| Compound | Case | Method | Remark | Result |
|---|---|---|---|---|
| substitutional Ag on the Ru site in amorphous Ru$_{80}$P$_{20}$ | averaged over sites | RPBE on r2SCAN geometries | not checked against measurements; a learned potential made the glass; sites were chosen for an easy hop of the host's atom | vacancy binding energy, E$_{b}$, with a neighbouring Ru vacancy (positive if attractive) 0.42 eV; migration barrier into a neighboring Ru vacancy 0.60 eV |
| substitutional Al on the Ru site in amorphous Ru$_{46}$W$_{28}$N$_{26}$ | averaged over sites | r²SCAN | not checked against measurements; a learned potential made the glass; only 2 sites gave a value; sites were chosen for an easy hop of the host's atom | vacancy binding energy, E$_{b}$, with a neighbouring Ru vacancy (positive if attractive) 0.24 eV |
| substitutional Ta on the Ru site in amorphous Ru$_{37}$Ta$_{37}$N$_{26}$ | averaged over sites | r²SCAN | not checked against measurements; a learned potential made the glass; some hops differ from the host atom's; only 2 sites gave a value; sites were chosen for an easy hop of the host's atom | vacancy binding energy, E$_{b}$, with a neighbouring Ru vacancy (positive if attractive) 0.25 eV |
| Au on Ru's site in amorphous Ru37Ta37N26 | mean over sites | PBEsol on r2SCAN geometries | not checked against measurements; a learned potential made the glass; only 2 sites gave a value; sites were chosen for an easy hop of the host's atom | vacancy binding energy, E$_{b}$, with a neighbouring Ru vacancy (positive if attractive) -0.03 eV |
| substitutional W on the Ru site in amorphous Ru$_{80}$P$_{20}$ | averaged over sites | r²SCAN | not checked against measurements; a learned potential made the glass; sites were chosen for an easy hop of the host's atom | vacancy binding energy, E$_{b}$, with a neighbouring Ru vacancy (positive if attractive) 0.04 eV; migration barrier into a neighboring Ru vacancy 0.77 eV |
| substitutional Rh on the Ru site in amorphous Ru$_{50}$Zr$_{50}$ | averaged over sites | PBEsol on r2SCAN geometries | not checked against measurements; a learned potential made the glass; sites were chosen for an easy hop of the host's atom | vacancy binding energy, E$_{b}$, with a neighbouring Ru vacancy (positive if attractive) -0.01 eV; migration barrier into a neighboring Ru vacancy 0.95 eV |
| substitutional W on the Ru site in amorphous Ru$_{72}$B$_{28}$ | averaged over sites | r²SCAN | not checked against measurements; a learned potential made the glass; sites were chosen for an easy hop of the host's atom | vacancy binding energy, E$_{b}$, with a neighbouring Ru vacancy (positive if attractive) 0.05 eV |
| substitutional Si on the Ru site in amorphous Ru$_{70}$Ta$_{30}$ | averaged over sites | r²SCAN | not checked against measurements; a learned potential made the glass; sites were chosen for an easy hop of the host's atom | vacancy binding energy, E$_{b}$, with a neighbouring Ru vacancy (positive if attractive) 0.12 eV; migration barrier into a neighboring Ru vacancy 0.36 eV |